the aqueous cleavage of the Si-Ge bond of SiH(SiH3)2-GeH3 (a cluster model of SiGe) by OH⁻ (3 further explicit waters, etchant at 1 mol/L, associative path) was studied in ωB97M-V/SMD//B3LYP-D4 (remark: this method missed its lab check; ωB97M-V's barriers for Ge and SiGe are far above those from measured etch rates), where its Gibbs energy of activation at 25 °C taken as the largest increase from the reactants or any preceding minimum equals 56.8 kJ mol⁻¹, its log10 of the Eyring rate constant per bond (s⁻¹) at 25 °C and 1 M etchant equals 2.8 and its log_10 of the second-order transition-state theory rate constant per bond in M⁻¹ s⁻¹ (25 °C, dilute limit) equals 2.8.
dissociation of adsorbed SiH₂OC(CH₃)(CHC(CH₃)(O)) into adsorbed SiHOC(CH₃)(CHC(CH₃)(O)) and an adsorbed H atom on the (101̄1) surface of Ru was studied in harmonic transition-state theory on RPBE//rev-vdW-DF2 (remark: no saddle, as the path falls straight to the products; a reactant or product has no intact minimum; further bonds break past the saddle), where its log10(k_rev/s⁻¹) at 300 °C, per site at unit coverages equals 13.1.